DFT results

When a two-dimensional crystal of MoSeTe (No. 164) (N = 2 layers) is calculated with HSE06@PBE, the ionization energy is 4.27 eV.
We ran PET-OMAD-S (machine-learned potential) on ScVNO (No. 160) and found that its shear modulus (Hill average) is 125.9 GPa, its Young's modulus (Hill average) is 315.0 GPa, its elastic constant C11 is 374.4 GPa, its elastic constant C12 is 129.3 GPa, its elastic constant C13 is 134.6 GPa and its elastic constant C33 is 351.2 GPa.
When GaAl5As5P (No. 25) is calculated with PBE (remark: doubtful), the mean electron effective mass is 0.33 m_e.
We ran PBE on AlGa2B3N3P3 (No. 157) and found that its formation energy is -0.52 eV/atom.
When Ga substituting for Si in Cr3Si (Pm-3n) (1 in 8) is calculated with LAK (remark: doubtful: it includes the strain energy of another functional's geometry), the substitution energy is 1.20 eV.
We ran MS2 on a C_N center (site 3 of 8) in YAl3N4 (No. 8) (6.25% C substitution) and found that its net spin moment of the cell is 1 μB and its largest spin moment on one atom is 0.341 μB.
We ran PBE on the RuTiO4(010) surface (No. 65) (6.7 Å thick film) and found that its density of states within about 0.2 eV of the Fermi level is 0.505 states/eV per atom, its spin polarisation near the Fermi level is -32.93 % and its largest spin moment on one atom is 0.866 μB.
We ran SevenNet-0 (machine-learned potential) on the rock-salt zirconium(III) nitride(110) surface (6.5 Å thick film) and found that its surface energy is 2.00 J/m2.
When K3SbS4 (I-43m) is calculated with SevenNet-l3i5 (machine-learned potential), the formation energy is -0.91 eV/atom.
We ran rev-vdW-DF2 on Sc substituting for Mo (site 2 of 4) in Mo4S3Se5 (P3m1) (1 in 12) (remark: doubtful) and found that its net spin moment of the cell is 0.143 μB and its largest spin moment on one atom is 0.035 μB.
When the GaAl4As5(11-20) surface (No. 160) (6.1 Å thick film) is calculated with PBE, the surface energy is 0.72 J/m2.
When a (0001) slab of titanium (approximately 12 Å thick, with Nb on the outermost Ti sites) is calculated with PBEsol, the work function is 4.86 eV.
When a Sb_S center in Cs2Na2TeS (No. 99) (1-in-4 replacement) is calculated with PBE+D3(BJ), the net spin moment of the cell is 0.999 μB and the largest spin moment on one atom is 0.265 μB.
When the tetragonal tungsten silicide(001) surface (No. 139) (15.6 Å thick film) is calculated with optB88-vdW, the work function is 4.70 eV. In experiments on WSi2 (I4/mmm), the work function is 4.62 eV.
When CoNi4Al2Si3 (Amm2) is calculated with BLYP, the density of states within about 0.4 eV of the Fermi level is 0.388 states/eV per atom.
We ran PBEsol on a sheet of In2Ga2SeS3 (remark: doubtful) and found that its ionization energy is 6.17 eV.